DFT results

Task: estimate the r²SCAN result for the 12 O atoms (those within 4 Å of the defect) at an O vacancy holding one H (charge -1; as H on metal; the missing O was bonded to 2 Ga and 1 Zn; nearest metals Zn at 1.7 Å, Ga at 1.8 Å, Ga at 2.6 Å, Zn at 2.9 Å and In at 3.2 Å) in amorphous In-Ga-Zn-O (In:Ga:Zn = 2:1:2) (remark: not checked against measurements; a learned potential made the glass; it may ionize in a larger cell; metals trap two of the electrons, and in HSE06 such forms are almost never as stable as charge +1; includes a lasting rearrangement of the glass; without the cell's charged background, about 0.2 eV higher per unit of positive charge).
Answer: average defect-induced change in the initial-state O 1s binding energy of the same atoms -0.09 eV

Q: What does r2SCAN+rVV10 give for a free-standing (0001) film of 2 cation layers cut from wurtzite (P63mc) GaN (2×2 cell, with 3 × (OH⁻ added on the positive face and H⁺ added on the negative face) per 35 Å² cell) (remark: not checked against measurements; sensitive to the arrangement of H; the k-mesh can miss a band edge)?
A: The bulk-referenced electron affinity (positive polarization face) is 4.53 eV and the depth of the bulk conduction band minimum below the vacuum level of the negative polar face is 2.19 eV.

Task: estimate the PW6B95-D3(BJ)//ωB97X-D3(BJ) result for the gas-phase reaction Si(CH3)3(OCH3) + SiH(NH2)3 → SiH(CH3)3 + Si(NH2)3(OCH3) (second reactant: a molecular model of a hydride on nitride; surface modeled: silicon nitride) (remark: not checked against measurements).
Answer: enthalpy change from reactants to products at 298 K -14.1 kJ/mol

Task: estimate the harmonic transition-state theory on r2SCAN+rVV10//rev-vdW-DF2 result for SiBr2Cl2(ads) → SiBrCl2(ads) + Br(ads) on Si-terminated TaSi2(10-12) (remark: the same calculation in rev-vdW-DF2 missed its lab check on barriers).
Answer: 200 °C forward rate constant, log10(k/s⁻¹) 7.9, 300 °C forward rate constant, log10(k/s⁻¹) 8.7, 400 °C forward rate constant, log10(k/s⁻¹) 9.3, log10 k_b (s⁻¹ per site, unit coverages) at 300 °C -2.8 and log₁₀ of the surface reaction probability per collision from the gas phase at 300 °C -4.4

Task: estimate the ωB97M-V//ωB97X-D3(BJ) result for H-atom loss on electron ionization of gaseous SbH2(NCO) (products: SbH(NCO)⁺ + H + 2 e⁻) (remark: not checked against measurements).
Answer: E_th (thermochemical, 0 K) 10.95 eV

Task: estimate the transition-state theory on r2SCAN+rVV10 result for the reaction MoCl5 → MoCl4* + Cl* at a full inhibitor layer of aniline (bound by aniline → C6H6N* + ½ H2; 1.9 per nm²), less one molecule per cell, on bare (0001) face of ruthenium (in-plane cell area 1.57 nm², pressure of the gas 10 Pa) (remark: not checked against measurements; an unconfirmed saddle; other bonds change too; with estimated vibrations).
Answer: Arrhenius activation energy of the reaction from the adsorbed state at 400 °C 0.24 eV, log10(A / s⁻¹) for the reaction from the adsorbed state at 400 °C 13.2, log10 of the forward rate constant from the adsorbed state (s⁻¹) at 400 °C 11.4, log10 of the reverse rate constant in s⁻¹ at 400 °C 7.8 and log10(r_fwd / s⁻¹) per site at 400 °C, reverse reaction neglected 4.1

Q: What does RPBE give for the migration of a substitutional Mo impurity atom into a neighboring V_Al in Al (aluminum) (No. 225) (2.83 Å hop along (0, 0.5, 0.5) in fractional coordinates) (remark: not checked against measurements)?
A: The migration energy E_m is 1.88 eV.

Task: estimate the HSE06-D3(BJ) on r2SCAN+rVV10 geometries result for a 7-layer stack of BN in Ab Bc Ca Ab Bc Ca Ab stacking (stacking sequence read from the bottom up, capital letters denote anions) (remark: not checked against measurements).
Answer: electrostatic potential difference (vacuum above minus vacuum below) 701.5 mV and OOP 2D polarization (positive when pointing up) 6.211 pC/m